DFT results

ZnCd4SSe4 (space group Imm2, orthorhombic), sheared by +4.5% between the [100] and [010] axes by DD-RSH-CAM => computed minimum vertical band gap 1.753 eV